According to r²SCAN, orthorhombic Ba₅SrAg₆ (Cmmm) has a shortest Sr–Ag distance of 3.44 Å and a shortest Ba–Ag distance of 3.45 Å.

At the r²SCAN+rVV10 level, tetragonal BaSr₃Bi₂O (I4mm) shows a shortest Sr–O distance of 2.53 Å, a shortest Ba–Bi distance of 3.42 Å and a shortest Sr–Bi distance of 3.47 Å.

According to r²SCAN, Ba3Pt2Ga9 (Immm) has a shortest Pt–Ga distance of 2.53 Å, a smallest gallium–gallium separation d_min of 2.67 Å and a shortest Ba–Ga distance of 3.32 Å.

At the r²SCAN+rVV10 level, C10H8Cl2N2O3S2Sb2 (P-1) shows a shortest H–Cl distance of 2.56 Å.

At the r²SCAN+rVV10 level, Tl2In3Br5 (C2/m) shows a shortest In–Br distance of 3.27 Å and a shortest Tl–Br distance of 3.30 Å.

At the r²SCAN level, Hf6Zn5In (Immm) shows a shortest Hf–Zn distance of 2.82 Å and a shortest Hf–In distance of 2.96 Å.

According to r²SCAN+rVV10, monoclinic C₂H₁₀Cl₄CuN₂ (P2₁/c) has a shortest N–H distance of 1.03 Å, a shortest H–C distance of 1.09 Å, a shortest H–Cl distance of 2.17 Å and a shortest Cu–Cl distance of 2.30 Å.

At the r²SCAN+U level, rhombohedral Mg₃Cr₃O₈ (R3̄m) shows a shortest Cr–O distance of 1.96 Å and a shortest Mg–O distance of 1.96 Å.

At the r²SCAN level, ZrIrSn (P-62m) shows a shortest Ir–Sn distance of 2.70 Å and a shortest Zr–Ir distance of 2.89 Å.

According to r²SCAN, monoclinic Zr₈CO₃ (C2/m) has a shortest Zr–C distance of 2.29 Å and a shortest Zr–O distance of 2.32 Å.

According to r²SCAN, Sr3Ca5 (Cmmm) has a shortest Sr–Ca distance of 4.01 Å and a smallest calcium–calcium separation d_min of 4.03 Å.

At the r²SCAN+rVV10 level, Rb3Au3Bi2 (R-3m) shows a shortest Au–Bi distance of 2.76 Å, a smallest rubidium–rubidium separation d_min of 3.46 Å and a shortest Rb–Bi distance of 3.62 Å.